Computed values

[DD-PBE0 on HSE06 geometries] diamond cubic Si (space group Fd-3m), interstitial Os, charge 0, spin 1, about Td symmetry, nucleus: Si with 4 Si at 2.36 Å, 6.08 Å from the atom with the most spin, mean of 24 alike (remark: the isotropic part lacks core polarization): A_iso(²⁹Si) = -1.90 MHz, ²⁹Si anisotropic hyperfine parameter b (with A∥ = a + 2b) = -0.37 MHz